Calculated properties

crystal & symmetry & system & method & remark & result \\
\hline
MgScRhIn$_3$ & Pmma & $\mathrm{Ta_{Sc}}$, on 1 of 4 sublattice sites & MS-B86bl & doubtful: it includes the strain energy of another functional's geometry & energy of substitution 3.07 eV \\
TiSnS4 & Imma & (110) surface, 5.0 Å film & HSE06 & - & computed min. direct gap 1.834 eV \\
Cd2Pb4Sn6Te10SeS & P1 & - & PBEsol & - & E$_{mix}$ (ref. CdPb$_2$Sn$_3$Te$_5$Se and CdPb$_2$Sn$_3$Te$_5$S, both Cm) 0.210 meV per atom \\
Pt$_8$PdCu$_2$ & C2/m & - & r2SCAN & - & computed bandgap energy 0.00 eV \\